{"compound": "SnSi₂GeO₈", "space_group": "#2", "method": "PBEsol", "harmonic mean of the directional hole effective masses [m₀]": 1.336}